Computed values

V_O defect in amorphous In-Ga-Zn oxide, In/Ga/Zn = 1/4/1 (averaged over samples, EF at the CBM, relative to ½O2) was studied in DD-PBE0 (remark: a learned potential made the glass; not checked against measurements), where its lowest formation energy plus long-range migration barrier (charge +2) equals 5.38 eV. The mean line of the regular O atoms inside the amorphous SiO2 on the channel's upper face in a stack of Hf0.5Zr0.5O2/SiO2 on Si(001) was studied in HSE06 ΔSCF (remark: one small model of the interface), where its core-level O 1s binding energy (from the valence band maximum of Si, calibrated to one measured line) equals 531.98 eV. the gas-phase dissociative ionization e⁻ + GeF4(thf) → GeF3(thf) + F⁺ + 2 e⁻ (thf: tetrahydrofuran) was studied in B2GP-PLYP-D3(BJ)//ωB97X-D3(BJ) (remark: not checked against measurements), where its thermochemical threshold energy at 0 K equals 22.68 eV. An In atom (bonded to 5 O; 3.91 Å from the defect) at an O vacancy holding two H (charge 0; as two H on metals; the missing O was bonded to 4 In; nearest metals In at 2.1 Å, In at 2.2 Å, In at 2.2 Å, In at 2.3 Å and Zn at 3.5 Å) in a-InZnO (In:Zn = 1:1) was studied in r2SCAN meta-GGA (remark: not checked against measurements; a learned potential made the glass; with the core hole its sign may differ), where its initial-state In 1s binding-energy shift (relative to its element's mean in the defect-free film) equals 0.07 eV and its initial-state In 1s binding-energy shift (relative to the same atom without the defect) equals -0.01 eV.